When PtSnS (orthorhombic) is measured, the density is 10.06 g/cm³ (X-ray density).
Q: What does DFT-r2SCAN give for PtSnS (P213)?
A: The density is 9.80 g/cm³, the energy above competing phases is -97 meV/atom and the cohesive energy is 4.59 eV/atom.